Formula & Space group & Case & Functional & Remark & Average electron effective mass [m_0] \\
\hline
tetragonal Cl5K2MoO & I4mm & -1% uniaxial strain parallel to [100] & DFT (PBEsol) & doubtful & 1.57 \\
rhombohedral MgMnO6Sn2 & R3 & - & HSE06 hybrid DFT & - & 0.29 \\